Calculated properties

| Crystal | Space group | Method | Phonon-limited resistivity at 77 K by Ziman's formula in r2SCAN, with any correction for spin-orbit coupling [μΩ cm] |
|---|---|---|---|
| trigonal Ta2Re | P-3m1 | the Boltzmann equation for a metal (r2SCAN, scaled by Ziman's formula, with PBEsol's spin-orbit correction) | 1.01 |